Calculated properties

* O_i near the SiO2/4H-SiC(1-100) interface, 5.5 Å into the 4H-SiC from interface 2, bonded to 1 C + 1 Si at charge 0, bonded to 4 Si at charge -2: hybrid DFT (HSE06) (remark: one site in one model) total spin magnetic moment (q = 0) 0.00 μ_B, length of the shortest bond formed by the O atom, with C, charge state 0 1.394 Å, intrinsic atomic orbital (IAO) partial charge of O in charge state 0 -0.67 e
* step SiH4* + F* → SiH3* + HF* on Mo(321) with a preadsorbed F coverage of 10.8 nm⁻², 1.11 nm² cell: rev-vdW-DF2 (remark: the layer rearranges into a higher form than its reference, and a lower one may exist) r(Si···H) of the scissile bond in the transition structure 2.11 Å, transition-state H–F distance for the bond being formed 1.26 Å, magnitude of the imaginary vibrational wavenumber at the saddle point, slab kept rigid 1153 cm⁻¹, q_ads(TS), net Bader charge -0.52 e, zero-point vibrational energy correction to the forward reaction barrier -0.09 eV
* clean Ni(111), ordered monolayer of the sulfonic acid C8H18O3S (R-SO3H → RSO3* + ½ H2, R = octyl), 3.85 molecules per nm², 1 per cell: BEEF-vdW on rev-vdW-DF2 geometries (remark: not checked against measurements) ΔE_rxn per molecule (vs uncoated surface + gas, negative if favourable) -1.04 eV, bare-substrate work function 5.28 eV
* reaction HfCpCl3* + H* → HfCpCl2* + HCl* on Hf/N-terminated HfN(100): harmonic transition-state theory on RPBE//rev-vdW-DF2 (remark: freeing the products takes more than this barrier; only an estimate, as no saddle converged; a reactant or product has no intact minimum) log10 of the site-normalized forward rate constant in s⁻¹ at unit coverages, 200 °C -16.4, log10 of the site-normalized forward rate constant in s⁻¹ at unit coverages, 300 °C -11.1, log10 of the site-normalized forward rate constant in s⁻¹ at unit coverages, 400 °C -7.4